compound & system & method & remark & result \\
\hline
clean Si(001)-(2×1) whose top two atomic layers are Ge & reaction Si2H6(g) → Si2H5* + H* (dissociative adsorption) at the two atoms of one dimer (bare Ge and bare Ge), 2.36 nm² cell & r2SCAN+rVV10 & not checked against measurements & reactant adsorption energy (negative if bound) -0.56 eV; energy change on going from the separated reactants to the product -1.78 eV \\
Ge(100)-2×1 with both atoms of every dimer capped by a single H & reaction Ge-H* + Hf(NMe2)4 → Ge-Hf(NMe2)3* + HNMe2 (ligand exchange on a hydrogen-ended surface), 1.28 nm² cell & RPBE//r2SCAN+rVV10 & not checked against measurements & reactant adsorption energy (negative if bound) 0.53 eV; energy of the separated products relative to the separated reactants 0.33 eV; E(adsorbed products) − E(separated reactants), before desorption 0.76 eV; desorption energy of the gaseous product -0.42 eV \\
Si(111), with one H on each top Si atom & etch step (*Si)SiBr3 + H2O(g) → *SiH + SiBr3(OH)(g) (H2O breaking the last Si-Si back bond), 1.15 nm² cell & rev-vdW-DF2//r2SCAN+rVV10 & not checked against measurements & E_ads of the reactant (negative if bound) -0.19 eV; ΔE_rxn with reactants and products at infinite separation -0.35 eV; reaction energy ΔEr (free reactants to adsorbed products, desorption excluded) -0.71 eV; desorption energy of the gas-phase product 0.35 eV \\
clean 2×1 surface of pseudomorphic Ge0.875Sn0.125(001) with the Ge in-plane lattice parameter (in-plane strain −1.9%) & reaction Si2H6(g) → Si2H5* + H* (dissociative adsorption) at the two atoms of one dimer (bare Ge and bare Ge), 2.56 nm² cell & HSE06-D3(BJ)//r2SCAN+rVV10 & not checked against measurements; one random arrangement of the alloy & reactant adsorption energy (negative if bound) -0.74 eV; energy change on going from the separated reactants to the product -1.90 eV \\
α-cristobalite SiO2(101) with 4.9 single silanols per nm² & etch step (*NH)3SiF + H2O(g) → (*NH)2SiF(OH) + *NH2 (H2O breaking the Si-N back bond; NH in place of three of the site's O neighbours), 1.63 nm² cell & ωB97M-V//r2SCAN+rVV10 & not checked against measurements & reactant adsorption energy before reaction (negative means binding) -0.67 eV; energy change from the separated reactants to the product -0.06 eV; reaction energy from the separated reactants to the product, at the best site found -0.51 eV \\
aminated monoclinic HfO2(001), with 3.8 bridging NH2 and 3.8 bridging OH per nm² & etch step *Hf + *OH + HBr(g) → *Hf-Br + H2O(g) (HBr turning OH into H2O), 1.06 nm² cell & RPBE//r2SCAN+rVV10 & not checked against measurements; the surface is metastable, as it has a lower form & reactant adsorption energy before reaction (negative means binding) 0.07 eV \\
otherwise H-covered 4H-SiC(0001) with bilayer steps & reaction GeH4(g) → GeH3* + H* (dissociative adsorption; GeH3 goes to the C atom and H to the Si atom) at an atom of a step's edge and a top atom bonded to it (bare C and bare Si), 2.62 nm² cell & r2SCAN+rVV10 & not checked against measurements & reactant adsorption energy (negative if bound) -0.50 eV; energy change on going from the separated reactants to the product -2.46 eV; reaction energy at the most stable site found, from separated reactants to product -3.06 eV \\
OH-covered wurtzite ZnO(0001) with 5.6 bridging OH groups per nm² & reaction O-H* + SiH3(NiPr2) → O-SiH3* + HNiPr2 (first ligand exchange), 1.08 nm² cell & RPBE//r2SCAN+rVV10 & not checked against measurements; other bonds change too; the polar slab has an unscreened field & reactant adsorption energy (negative if bound) -0.03 eV \\
clean Si0.25Ge0.75(001)-2×1 & reaction BH3(g) → BH2* + H* (dissociative adsorption) at the two atoms of one dimer (bare Si and bare Si), 2.51 nm² cell & rev-vdW-DF2//r2SCAN+rVV10 & not checked against measurements; one random arrangement of the alloy & reactant adsorption energy (negative if bound) -1.89 eV; energy change on going from the separated reactants to the product -1.83 eV \\
H/GaN(0001), with the reaction site excluded from the H coverage & reaction SiH2(g) + NH2* → NH(SiH3)* (insertion in a surface bond) at a surface Ga atom, H on three top atoms in four, a neighbouring Ga bears H, 1.05 nm² cell & r2SCAN+rVV10 & not checked against measurements; a structure isn't fully relaxed; the surface rearranged as it relaxed & reactant adsorption energy (negative if bound) -4.04 eV; energy change on going from the separated reactants to the product -3.41 eV \\
fluorinated m-ZrO2(-111) with 18.0 F/nm² & ligand transfer F* + Sn(acac)2 → acac* + SnF(acac), which hands acac to a top Zr atom (originally bonded to 5 F and 3 O), 1.33 nm² cell & HSE06-D3(BJ)//r2SCAN+rVV10 & not checked against measurements; the starting site has a lower form; the surface is metastable, as it has a lower form & reactant adsorption energy before reaction (negative means binding) -0.96 eV; ΔE (separated reactants → separated products) -0.78 eV; energy of the adsorbed products relative to the separated reactants, before desorption -2.18 eV; product desorption energy 1.40 eV \\
β-Si3N4(0001) with 6.0 NH2 and 6.0 NH per nm² & reaction N-HfCl2(NH2)* + NH3 → N-HfCl(NH2)2* + HCl (co-reactant's ligand exchange; following N-H* + HfCl4 → N-HfCl3* + HCl and then N-HfCl3* + NH3 → N-HfCl2(NH2)* + HCl; the grafted Hf is bonded to one N and three NH2 of the surface), 1.50 nm² cell & ωB97M-V//r2SCAN+rVV10 & not checked against measurements & reactant adsorption energy (negative if bound) -0.48 eV; energy of the separated products relative to the separated reactants 1.32 eV; E(adsorbed products) − E(separated reactants), before desorption -0.41 eV; desorption energy of the gaseous product 1.72 eV \\
clean GaAs(001)(2×4)-β2 & reaction AsH2C(CH3)3(g) → AsHC(CH3)3* + H* (dissociative adsorption; AsHC(CH3)3 goes to the Ga atom and H to the As atom) at a threefold atom at the trench's edge and the dimer atom that it bears (bare Ga and bare As), 2.55 nm² cell & ωB97M-V//r2SCAN+rVV10 & not checked against measurements & reactant adsorption energy (negative if bound) -1.21 eV; energy change on going from the separated reactants to the product -1.00 eV \\
bare m-WO3(001) surface & etch step CH3Cl(g) → CH3 (on 1 O) + Cl (on 1 W) (CH3Cl breaking its C-Cl bond), 1.08 nm² cell & ωB97M-V//r2SCAN+rVV10 & not checked against measurements & reactant adsorption energy before reaction (negative means binding) -0.70 eV; energy change from the separated reactants to the product -0.20 eV \\
Mo (110) surface, no adsorbates & etch step CF4(g) → CF3 (on 3 Mo) + F (on 3 Mo) (CF4 breaking its C-F bond), 1.12 nm² cell & RPBE//r2SCAN+rVV10 & not checked against measurements & reactant adsorption energy before reaction (negative means binding) 0.16 eV; energy change from the separated reactants to the product -1.01 eV \\
bare tetragonal SrTiO3(001), TiO2-ended & etch step *Ti + *OH + HF(g) → *Ti-F + H2O(g) (HF turning OH into H2O, with its F going to Ti; once the site has reacted with 1 HF), 1.21 nm² cell & rev-vdW-DF2//r2SCAN+rVV10 & not checked against measurements & reactant adsorption energy before reaction (negative means binding) -0.87 eV; ΔE (separated reactants → separated products) -0.54 eV; energy of the adsorbed products relative to the separated reactants, before desorption -0.97 eV; product desorption energy 0.43 eV \\